DFT results

HSE06 predicts that the Y3PSb2 (100) surface (#139) (4.2 Å thick) (remark: doubtful: it includes the strain energy of another functional's geometry) has a surface formation energy of 0.95 J/m². r²SCAN predicts that the NbCoP (10-10) surface (#189) (15.6 Å thick) has an average nearest-neighbor distance ⟨dNN⟩ of 2.329 Å, a distance between the top and bottom atomic planes of the slab of 14.46 Å and a min. internuclear distance of 2.246 Å. r²SCAN+rVV10 predicts that a neutral missing oxygen atom (v_O) (site 1 of 3) in ordered Hf0.75Zr0.25O2 (#12) (36-atom cell, chemical potentials of the pure elements) (remark: doubtful: it includes the strain energy of another functional's geometry) has a formation enthalpy of 7.39 eV. HSE06 predicts that the Pb2CdS3 (001) surface (#71) (6.1 Å thick) has a calculated band-gap energy of 0.48 eV. r²SCAN gives Zn substituting for In (site 3 of 5) in In5Ga3P8 (Cm) (1 in 15) a calculated energy gap between occupied and unoccupied states of 0.000 eV. HISS predicts that NiV2F12 (P-1) has a highest spin moment of any atom of 1.812 μB. HSE06 predicts that aluminum replacing zinc (Al_Zn) in ordered Mg0.25Cd0.25Zn0.5S (#121) (1 out of 8) has a calculated widest band gap in the vicinity of the Fermi level of 3.034 eV and a calculated energy gap between occupied and unoccupied states of 0.000 eV. PBEsol predicts that tin replacing zinc (Sn_Zn) in Ir2Zn2Ga (#127) (1 out of 12) has a substitution energy of 0.31 eV. r²SCAN predicts that the BaZnAl3 (100) surface (#119) (13.4 Å thick) has a surface formation energy of 0.85 J/m². r²SCAN predicts that oxygen replacing nitrogen (O_N) (site 2 of 2) in Sc5ZrN6 (#12) (1 out of 18) has a substitution energy of -2.32 eV. r²SCAN+D3(BJ) gives C substituting for P in black P (Cmce) (1 in 24) a substitution energy of 1.75 eV. optB88-vdW predicts that Tl2ZrBr6 (C2/m) has an atomic volume of 32.7 Å³ per atom. r²SCAN predicts that sodium replacing strontium (Na_Sr) in BaSrSnO4 (#63) (1 out of 6) has a substitution energy of 4.74 eV. LDA predicts that a film with its surfaces parallel to the (11-20) planes of Pt7Ni2 (approximately 7 Å thick, {211} in cubic notation, with iridium replacing the outermost platinum) has a DOS within ~0.2 eV of EF of 1.719 states/eV per atom, a spin polarisation near the Fermi level of -21.76 % and a highest spin moment of any atom of 0.764 μB. HSE06 gives silicon replacing gallium (Si_Ga) in Ca5GaGe2 (#140) (1 out of 4) a substitution energy of -0.31 eV. HSE06 predicts that CsRbMgFeH6 (#156) has an atomic volume of 15.8 Å³ per atom.